{"compound": "α-cristobalite SiO2(101) with 4.9 single silanols per nm²", "system": "surface O atom (bonded to H and Si, and to Al of the adsorbate; 0.1 Å above the adsorbate-free surface's top heavy atom) beside intact adsorbed AlMe3, coverage 0.61 per nm²", "method": "PBEsol ΔSCF on r2SCAN+rVV10 geometries", "remark": "its lab check passed, but had no case like this", "O 1s binding energy (referenced to the vacuum level of the adsorbate-free surface, calibrated to one measured line) [eV]": 539.39, "oxygen 1s core-electron binding energy shift (ΔCEBE) from the same level in the substrate [eV]": 1.45}
{"compound": "surface-fluorinated (1̄11)-oriented monoclinic HfO₂ (fluorine areal density 18.3 nm⁻²)", "system": "O atom (bonded to C, and to Hf of the surface) of intact adsorbed acetylacetone (enol), coverage 0.76 per nm²", "method": "r2SCAN ΔSCF on r2SCAN+rVV10 geometries", "remark": "its lab check passed, but had no case like this; the surface is metastable, as it has a lower form; a bond of the surface opens", "O 1s binding energy (referenced to the vacuum level of the adsorbate-free surface, calibrated to one measured line) [eV]": 539.66, "oxygen 1s core-electron binding energy shift (ΔCEBE) from the same level in the substrate [eV]": 1.82, "initial-state part of BE(O 1s) − BE(substrate O 1s) [eV]": 1.05, "O 1s final-state shift vs. the substrate line [eV]": 0.77}
{"compound": "hydroxylated α-Al2O3(0001), with 15.3 bridging OH per nm²", "system": "O atom (bonded to Mo; accepting an H bond from O) of intact adsorbed MoOCl4, coverage 0.73 per nm²", "method": "PBEsol ΔSCF on r2SCAN+rVV10 geometries", "remark": "its lab check passed, but had no case like this; a bond of the surface opens; less sure, as electrons probably drifted into a level that the hole pulls down", "O 1s binding energy (referenced to the vacuum level of the adsorbate-free surface, calibrated to one measured line) [eV]": 535.71, "oxygen 1s core-electron binding energy shift (ΔCEBE) from the same level in the substrate [eV]": 1.37}